Simulation summary

- (10-12) K6Na3AlSb4 surface (No. 194), a half-occupied layer of K termination above Sb, from the bulk band edges: r2SCAN+rVV10 IP 2.91 eV
- Mg2MnTe3 (Cc), (010) surface, ending in Mg2Te2 over MgMnTe2, from the bulk band edges: HSE IP 6.25 eV
- (11-1) Cu2ZnSnSeS3 surface (No. 1), Cu termination above SnS2, from the bulk band edges: HSE IP 5.63 eV
- Zr3SnO8 (I-42m), (112) surface, ending in 2 O over O, from the bulk band edges: r²SCAN IP 7.31 eV
- (130) BaLaAuTe2S surface (No. 63), Au termination above S, from the bulk band edges: HSE IP 4.45 eV
- (001) Sr2ZnN2 surface (No. 139), Sr termination above N, from the bulk band edges: HSE (remark: The ionisation energy lies outside the usual range, so it may be wrong) IP 2.13 eV
- (-311) Gd5Y11O24 surface (No. 1), 3 O termination above 3 O, 3 O, 3 O and Gd3Y3, from the bulk band edges: r²SCAN IP 5.95 eV
- (100) YAgTe2 surface (No. 113), Te termination above YAg, from the bulk band edges: HSE IP 5.87 eV
- (100) hafnium vanadate surface (No. 205), O termination above V, from the bulk band edges: HSE IP 10.05 eV
- (001) ordered ZnSe0.5S0.5 surface (No. 115), a half-occupied layer of Zn termination above Se, from the bulk band edges: HSE IP 6.00 eV
- Ba3(PO4)2 (R-3m), (01-12) surface, ending in BaO over O, from the bulk band edges: r²SCAN IP 5.52 eV
- (10-1) hafnium triselenide surface (No. 11), Se termination above 2 Se, from the bulk band edges: r2SCAN+rVV10 IP 5.33 eV
- (101) Mg3TeSe2 surface (No. 9), Mg termination above MgTeSe2, from the bulk band edges: r2SCAN+rVV10 IP 6.23 eV
- (100) tetragonal yttrium digermanate surface, O (out of YGeO2) termination above a half-occupied layer of O, a half-occupied layer of O, YGeO (out of YGeO2) and Y, from the bulk band edges: r²SCAN IP 7.94 eV
- (001) Ba(NH3)(BH4)2 surface (No. 62), H termination above 2 H, from the bulk band edges: r²SCAN IP 7.40 eV
- (010) ordered In0.2Al0.8Sb surface (No. 44), AlSb termination above AlSb and InSb, from the bulk band edges: r2SCAN+rVV10 IP 4.92 eV
- (001) zinc diazide surface (No. 14), N termination above N, N (out of 3 N), N, 2 N (out of 3 N), Zn and N, from the bulk band edges: HSE IP 7.89 eV
- (001) calcium pyrovanadate surface (No. 2), O termination above O and CaO, from the bulk band edges: HSE IP 7.87 eV
- (100) Ag3SbS4 surface (No. 31), AgS termination above AgSbS2, from the bulk band edges: r²SCAN IP 5.80 eV
- (10-11) rhombohedral gadolinium oxide fluoride surface, F termination above Gd, from the bulk band edges: HSE IP 8.07 eV
- (001) weberite-type Pr3NbO7 surface, Pr2O3 termination above 2 O, from the bulk band edges: r²SCAN (remark: 4f levels left out) IP 4.53 eV
- (101) AgMg2AlTe4 surface (No. 121), a half-occupied layer of Ag termination above Te, from the bulk band edges: HSE IP 5.92 eV
- (101) RbUO3Cl surface (No. 11), Cl (out of UCl) termination above O, U (out of UCl) and O, from the bulk band edges: r²SCAN IP 7.52 eV
- Sc2VO4(AsO4) (No. 119), (110) slab, 2 O termination above ScV, from the bulk band edges: HSE IP 9.14 eV
- Li7NbO6 (R3), (0001) surface, ending in 3 Li over 3 O and Nb, from the bulk band edges: r²SCAN IP 4.60 eV
- (010) ordered SrTe0.75S0.25 surface (No. 13), Sr2TeS termination above 2 Sr, from the bulk band edges: r2SCAN+rVV10 IP 4.40 eV
- (001) SrCaSn surface (No. 62), Sr termination above Sn, from the bulk band edges: HSE IP 2.67 eV
- (11-20) 2H-carborundum surface, SiC termination above SiC, from the bulk band edges: r²SCAN IP 5.88 eV [observed: SiC (phase not stated): ionisation energy = 6.46 eV (p-type; sum of electron affinity and band gap)]
- (001) Sr2Cu2ZnO2S2 surface (No. 139), a half-occupied layer of Cu termination above S, from the bulk band edges: HSE IP 4.77 eV
- (10-11) SrSbAsO6 surface (No. 149), 2 O termination above Sb, from the bulk band edges: HSE IP 8.47 eV
- (110) Be2GeSiN4 surface (No. 82), BeSiN2 termination above BeGeN2, from the bulk band edges: HSE IP 7.47 eV
- BaIr2Si9 (C2/c), (010) surface, ending in half a plane of Si over Ba, from the bulk band edges: r²SCAN IP 4.68 eV